Calculations on tantalum vanadium tungsten nitride (TaVWN3) in #38 (at p = 1.5 GPa) with r2SCAN yield a density of states within about 0.2 eV of the Fermi level of 0.412 states/eV per atom.